{"formula": "Hf₂TiSnS₄Se₄", "sg": "Cm", "xc": "LDA", "remark": "doubtful: it includes the strain energy of another functional's geometry", "energy of mixing from HfSnS2Se2 and HfTiS2Se2 in the Pm structure [meV/atom]": 17.73}